DFT results

Compound	Case	Theory	Remark	Core-level Y 3d5/2 binding energy (from the vacuum level of the adsorbate-free surface, calibrated to one measured line) [eV]
C-type (bixbyite) Y<sub>2</sub>O<sub>3</sub>(111) without adsorbates	surface Y atom (bonded to 5 O, and to Cl of the adsorbate; 1.3 Å below the adsorbate-free surface's top heavy atom; one of 2 alike) beside intact adsorbed MoO2Cl2, surface coverage 0.52 nm⁻²	PBEsol ΔSCF on r2SCAN+rVV10 geometries	its lab check passed, but had no case like this; partly dissociated, with a bond stretched by over 18%; its calibration, in a metal, may not carry over; at best metastable, as a reacted form is lower; less sure for a transition metal in a compound	160.88